Within HSE06, a Ge dangling bond (backed by two Ge and one Si) with B in place of the Ge near the interface of SiO2 on relaxed Si0.25Ge0.75(001) (0.5 Å into the Si0.25Ge0.75 from interface 2) (remark: one site in one model) is found to have a total spin magnetisation in charge state +1 of 1 μ_B, a B–Ge bond length, the shortest bond of the B atom, in charge state +1 of 2.025 Å, an intrinsic atomic orbital (IAO) partial charge of B in charge state +1 of -0.28 e and a largest local magnetic moment by Hirshfeld analysis, on B, charge state +1 of 0.63 μ_B. Within HSE06-D3(BJ)//r²SCAN+rVV10, the etch step *Hf + *OH + HF(g) + NH3(g) → *Hf-F + H2O(g) + NH3(g) (HF turning OH into H2O, with NH3 as the proton's relay) on aminated monoclinic HfO<sub>2</sub>(001) surface carrying 3.8 μ-NH<sub>2</sub> and 3.8 μ-OH groups per nm² (1.06 nm² supercell) (remark: not checked against measurements; other bonds change too; the barrier may be largely the molecule's release from another site; the path doesn't form the gaseous product; the surface is metastable, as it has a lower form) is found to have an activation energy of the reverse reaction, measured from the adsorbed products of 0.65 eV. S substituting for O in ordered Hf<sub>0.5</sub>Zr<sub>0.5</sub>O<sub>2</sub> (space group Pc, no. 7) (polar orthorhombic phase, Hf and Zr in alternate (001) planes, charge +1, spin 1/2, on the O site with 2 Hf and 1 Zr at a mean 2.11 Å, about C1 symmetry, nucleus: Zr with 6 O at 2.03 to 2.35 Å and 1 S at 2.50 Å, 2.5 Å from the atom with the most spin) was studied in DD-PBE0 on HSE06 geometries (remark: this charge is never the stable one), where its quadrupole interaction constant eQV_zz/h for zirconium-91 equals -37.2 MHz and its site spin magnetisation (Voronoi-cell integration) equals -0.006 electrons. Within optB88-vdW//rev-vdW-DF2, CO adlayer on the Al-terminated NiAl (100) facet (supercell area of 1.0 nm²) (remark: not checked against measurements; at best metastable in rev-vdW-DF2; a forced packing, past saturation) is found to have a ΔE<sub>ads</sub> per adsorbate (mean, 14.1 nm^-2, negative = exothermic) of -0.68 eV and a ΔE<sub>ads</sub> per adsorbate (mean, 16.1 nm^-2, negative = exothermic) of -0.38 eV.